Simulation summary

* Ba2CdTe3 (100) (space group Pnma): r2SCAN+rVV10 surface energy per unit area 0.56 J/m^2
* ErFeIr (space group Imma): r2SCAN heat of formation -0.67 eV/atom
* Ti3CoN (space group Cmcm): r2SCAN heat of formation -1.01 eV/atom
* Co10GaB3 (space group Fm-3m), F at an interstitial site: r2SCAN (remark: with a doubt in its output) binding energy of a single interstitial F atom 1.23 eV